First-principles data

crystal	case	method	remark	activation energy from the adsorbed reactant [eV]	activation energy of the reverse reaction from the separately adsorbed products [eV]
O2 dissociation (O2* → 2 O*) on Ir(211) with 1.6 preadsorbed Cp ligands per nm²	simulation cell of 1.82 nm² in the surface plane	rev-vdW-DF2	this method missed its lab check on clean surfaces' barriers	0.01	2.62